Calculated properties

HSE06 predicts that interstitial H near the SiO2/Si0.5Ge0.5(001) interface, with Si0.5Ge0.5 strained to match Si (0.4 Å into the amorphous SiO2 from interface 2, bonded to 1 Si at charge +1, bonded to 1 Si at charge -1) (remark: one site in one model; includes a wider rearrangement of the stack; its rebonding leaves an atom further out short of a bond; its depth differs with its charge; this method missed its lab check; includes rebonding) has a defect transition level above the valence band of Si0.5Ge0.5 for charge 0 → +1, without lattice relaxation after the transition of -0.13 eV, a relaxation energy after the vertical transition from charge 0 to +1 of 0.42 eV and a mass-weighted atomic displacement on charge capture or emission, ΔQ (+1/0) of 12.2 amu^½ Å.